First-principles data

Nb2Ti (space group Cmcm); r2SCAN (remark: without LO-TO splitting); highest Γ-point phonon frequency 213 cm^-1